Simulation summary

- phase III KNO3, Ba dopant on a K site (BaK), 1 in 7: DFT (r2SCAN) total spin moment per cell 0.998 μB, maximum site-projected spin moment 0.125 μB
- CsRbKCrF6 (space group F-43m), neutral Cs on the Rb site (CsRb), 40-atom cell: hybrid DFT (HSE06) computed width of the largest electronic gap close to EF 5.984 eV, computed energy gap between occupied and unoccupied states 5.984 eV, total spin moment per cell 12 μB, maximum site-projected spin moment 2.857 μB
- VIr3 (space group I4/mmm), Au dopant on an Ir site (Au(Ir)) (site 2 of 2), 1 in 24: DFT (r2SCAN) unit cell dimension a 3.831 Å, cell length c 7.610 Å, average of the 12 shortest interatomic distances from the doping site 2.763 Å, atomic volume change ΔΩ/Ω0 0.778 %
- D019 Zr3Al, (0001)-oriented surface, 10.0 Å film: AM05 computed band gap 0.00 eV [expt.: bulk Zr3Al (Pm-3m): band gap = 0 eV (a metal, no gap)]
- CoFe (space group Cmmm), (010)-oriented surface, 10.0 Å film: DFT-PBEsol ⟨dNN⟩ 2.387 Å, slab thickness d between the centres of the outermost atoms 8.050 Å, closest atom–atom distance 2.347 Å
- Ti2NbN3 (space group Immm), (001) surface, 18.3 Å film: MACE-MPA-0 (machine-learned potential) E_surf 2.31 J/m2
- ordered CsBr0.5I0.5 (space group P4/mmm), (110)-oriented surface, 15.5 Å film: DFT (r2SCAN) E_surf 0.15 J/m2
- CaLa3In4 (space group I4mm): PET-OMat-S (machine-learned potential) E_f -0.53 eV per atom
- Nb2Cr2CN (space group P21/m): MACE-MPA-0 (machine-learned potential) Hill-averaged shear modulus GH 139.3 GPa, isotropic Young's modulus in the Voigt–Reuss–Hill (VRH) scheme 361.8 GPa, Poisson's ratio νH in the Hill approximation 0.299, aggregate compressional wave velocity VP 8.004 km/s, isotropic aggregate VS 4.287 km/s, θD^el 630.9 K
- HfTiVN3 (space group P3m1), neutral Ti on the Hf site (Ti(Hf)), 24-atom cell: DFT-PBEsol mean radial shift ⟨Δr⟩ of the defect's first neighbours (negative if inward) -0.029 Å, largest host-atom relaxation distance 0.166 Å
- LiInSe2 (space group Pna21), (010)-oriented surface, 8.4 Å film: DFT-PBEsol ionisation energy 6.04 eV
- In2AsO5 (space group P-1): MACE-MPA-0 (machine-learned potential) Hill-averaged shear modulus GH 40.54 GPa, isotropic Young's modulus in the Voigt–Reuss–Hill (VRH) scheme 104.3 GPa, Γ-point frequency of the computational cell's topmost phonon branch 782.8 cm^-1, Poisson's ratio νH in the Hill approximation 0.287, aggregate compressional wave velocity VP 4.865 km/s, isotropic aggregate VS 2.659 km/s